Calculated properties

| Crystal | Method | Remark | Solute segregation energy (zero at the corresponding site 4.4 Å deep, negative where this site is more stable) [eV] |
|---|---|---|---|
| substitutional Sn at the Si site 3.0 Å below the Co/Si-terminated CoSi(100) surface | BEEF-vdW on rescaled rev-vdW-DF2 geometries | the same calculation in rev-vdW-DF2 missed its lab check on pure metals | -0.10 |